Computed values

In3GaN4 in P63mc, +2% biaxial strain in the (10-10) plane
functional: LDA
strain energy E_s: 8.914 meV per atom
average of the two in-plane principal stresses (tension taken as positive): 5.177 GPa

hexagonal close-packed ruthenium, (0001) in-plane biaxial strain of -0.5%
functional: PET-OMat-S (machine-learned potential)
strain energy E_s: 1.381 meV per atom
average of the two in-plane principal stresses (tension taken as positive): -3.224 GPa

ZnCd3Se4 in P3m1, +4.5% uniaxial strain parallel to [11-20]
functional: PET-MAD-S 1.6 (machine-learned potential)
strain energy E_s: 7.662 meV per atom
tension-positive uniaxial stress: 1.969 GPa

Ge3Si3N8 in Cc, -1.5% biaxial strain in the (100) plane, other dimensions held
functional: PET-OMAD-S (machine-learned potential)
strain energy E_s: 7.582 meV per atom
average of the two in-plane principal stresses (tension taken as positive): -7.226 GPa

Al4As3Sb in R3m, (0001) in-plane biaxial strain of -1%
functional: PET-OMAD-S (machine-learned potential)
strain energy E_s: 1.971 meV per atom
average of the two in-plane principal stresses (tension taken as positive): -1.314 GPa

MoWO6 in P4/nmm, (110) in-plane biaxial strain of -0.5%
functional: PBEsol
strain energy E_s: 0.616 meV per atom
average of the two in-plane principal stresses (tension taken as positive): -2.001 GPa

GaAlN2 in P3m1, +1.6% biaxial strain in the (0001) plane
functional: PBEsol
strain energy E_s: 7.292 meV per atom
average of the two in-plane principal stresses (tension taken as positive): 6.663 GPa

Al2InBP4 in P3m1, +1.5% uniaxial strain parallel to [0001]
functional: PBEsol+D3(BJ)
strain energy E_s: 2.593 meV per atom
tension-positive uniaxial stress: 2.998 GPa

ZrO2 in P42/nmc, -3.6% biaxial strain in the (001) plane
functional: LDA
strain energy E_s: 56.67 meV per atom
average of the two in-plane principal stresses (tension taken as positive): -24.29 GPa

ZrTiPt2Si4 in Pm, +1.5% biaxial strain in the (010) plane, other dimensions held
functional: PET-MAD-S 1.6 (machine-learned potential)
strain energy E_s: 5.978 meV per atom
average of the two in-plane principal stresses (tension taken as positive): 4.088 GPa

LaIr2 in Fd-3m, +1.2% uniaxial strain along [110]
functional: PBE
strain energy E_s: 1.515 meV per atom
tension-positive uniaxial stress: 2.158 GPa

TaRuSr2O6 in P4/mmm, +0.75% uniaxial strain parallel to [110]
functional: SevenNet-l3i5 (machine-learned potential)
strain energy E_s: 0.414 meV per atom
tension-positive uniaxial stress: 1.345 GPa

AlTa in P4/mmm, +1% uniaxial strain parallel to [001]
functional: rSCAN
strain energy E_s: 0.877 meV per atom
tension-positive uniaxial stress: 1.922 GPa

Cd4SeTe3 in Cm, +2.4% (100) biaxial strain, out-of-plane dimension fixed
functional: PET-OMat-S (machine-learned potential)
strain energy E_s: 10.08 meV per atom
average of the two in-plane principal stresses (tension taken as positive): 1.815 GPa

SnGaScMgN4 in Pm, (100) in-plane biaxial strain of +3.6%
functional: PBE
strain energy E_s: 23.71 meV per atom
average of the two in-plane principal stresses (tension taken as positive): 7.180 GPa

SnSi3 in R3m, +3% uniaxial strain parallel to [0001]
functional: PBE
strain energy E_s: 9.071 meV per atom
tension-positive uniaxial stress: 4.014 GPa

AlCuCoW in P4mm, +2% uniaxial strain parallel to [100]
functional: MACE-MPA-0 (machine-learned potential)
strain energy E_s: 2.330 meV per atom
tension-positive uniaxial stress: 2.690 GPa

rhombohedral BaTiO3 in R3m, +3% biaxial strain in the (0001) plane, other dimensions held
functional: PBEsol
remark: doubtful
strain energy E_s: 20.79 meV per atom

GeSiO4 in Cmmm, (001) in-plane biaxial strain of +1%
functional: PBEsol
strain energy E_s: 2.030 meV per atom
average of the two in-plane principal stresses (tension taken as positive): 4.174 GPa

In5P4Sb in R3m, (11-20) in-plane biaxial strain of +2%
functional: PBEsol
strain energy E_s: 6.914 meV per atom
average of the two in-plane principal stresses (tension taken as positive): 2.137 GPa

stannite Cu2HgSnSe4 in I-42m, +2.25% shear strain between [001] and [110]
functional: MACE-MPA-0+D3(BJ) (machine-learned potential)
strain energy E_s: 0.899 meV per atom
stress in shear: 0.527 GPa

Cs2LiGaH4F2 in C2/m, +2% uniaxial strain along [001], other dimensions held
functional: PET-MAD-S 1.6 (machine-learned potential)
strain energy E_s: 0.995 meV per atom
tension-positive uniaxial stress: 0.931 GPa

PtRh2Ni3Al6 in Pmm2, +4.5% biaxial strain in the (100) plane
functional: PET-MAD-S 1.6 (machine-learned potential)
strain energy E_s: 31.09 meV per atom
average of the two in-plane principal stresses (tension taken as positive): 9.330 GPa

Ta3Ge4Si2 in C2, +0.75% shear deformation between [010] and [001]
functional: PET-OMat-S (machine-learned potential)
strain energy E_s: 0.244 meV per atom
stress in shear: 0.702 GPa